First-principles data

| Compound | Case | Theory | Remark | Vertical level above valence band of amorphous Si3N4 (charge 0 to -1) [eV] | Relaxation energy after the vertical transition (charge 0 to -1) [eV] | Vertical level above valence band of amorphous Si3N4 (charge -1 to 0) [eV] | Relaxation energy after the vertical transition (charge -1 to 0) [eV] | Mass-weighted displacement ΔQ between the charge states (0/-1) [amu^½ Å] |
|---|---|---|---|---|---|---|---|---|
| an N vacancy near the interface of SiO2 on Si3N4 | 0.3 Å into the amorphous Si3N4 from interface 2, at a site bonded to 3 Si | HSE06 | one site in one model; a metastable level; this method missed its lab check; includes rebonding | 3.88 | 1.82 | 0.41 | 1.65 | 5.6 |